formula & system & functional & remark & vertical trap level above E$_{V}$ of Al$_{0.25}$Ga$_{0.75}$N, charge state -1 → 0 [eV] & E$_{rel}$ (q: -1 → 0, after the vertical transition) [eV] & configuration coordinate displacement ΔQ for the 0/-1 transition [amu^½ Å] \\
\hline
interstitial H near the interface of SiO2 on the polar faces of Al0.25Ga0.75N & 0.0 Å into the amorphous SiO2 from interface 2, the N face, (000-1), of Al0.25Ga0.75N against SiO2, bonded to 1 O at charge +1, bonded to 1 N at charge -1 & HSE & one site in one model; a metastable level; the H stays a proton, with its electrons on the stack's own atoms; this method missed its lab check; includes rebonding & 1.86 & 1.16 & 7.7 \\